When Si4GeC3 in #215 is calculated with DFT (LDA), the heat of formation is 0.2 eV atom⁻¹.

When the (100) surface plane of cobalt carbide Co2C in #58 (10.8-Å-thick slab) is calculated with WC, the net magnetic moment μ is 0.2 μB/atom.

We ran DFT (LDA) on a neutral B interstitial defect in iron nitride FeN in #119 (+2.4% biaxial strain in the (001) plane, 32-atom supercell) and found that its average DOS within approximately ±0.4 eV of the Fermi level is 0.476 states/eV per atom.

We ran PET-MAD-S 1.6 (machine-learned potential) on Hf substituting for Ta in TaNbRu2 in P4/mmm (1 in 8) and found that its substitution energy E_sub is -0.7 eV.

When Mg3FeSi2O8 in #26 is calculated with LAK, the net magnetic moment μ is 0.3 μB/atom.

When the (10-10) surface plane of Pt-Au compound PtAu in #166 (4.1-Å-thick slab) is calculated with DFT-PBEsol, the surface energy per unit area is 1.6 J/m^2.

We ran DFT-PBEsol on Fe on the Ir site in iridium oxide IrO2 in #136 (1 in every 8 substituted) and found that its average DOS within approximately ±0.4 eV of the Fermi level is 0.492 states/eV per atom, its DOS spin polarization near EF is -3.46 %, its total spin moment ms of the cell is 1.014 μB and its largest single-site spin moment (m_max) is 0.971 μB.

When the (110) surface of Fe3CoB2 in Fmm2 (7.0 Å film) is calculated with DFT-r2SCAN, the net magnetic moment μ is 1.4 μB/atom.